Simulation summary

With r²SCAN, we obtain for AuIn3P2Te2 [P-4m2, No. 115] a V/N of 29.4 Å³ per atom.
Calculations on CaPb4S5 [I4/m, No. 87] with r²SCAN yield a V/N of 26.1 Å³ per atom.